Computed values

tetragonal ZnYSn2 (No. 123) by DFT-PBEsol → lowest ω_opt(Γ) (< 0 if imaginary) 75.99 cm^-1
tetragonal Ti2Ag (No. 139) by optB88-vdW → volume per atom 17.3 Å3/atom
rhombohedral TiSi3C4 (No. 160) by GFN1-xTB (tight binding) → volume per atom 11.3 Å3/atom
trigonal MgZn2SSe2 (No. 156), same cell size and shape as MgCd2SSe2 by DFT-r2SCAN → average nearest-neighbour interatomic distance 2.444 Å, avg. NN distance at the Zn site (6 neighbors) 2.814 Å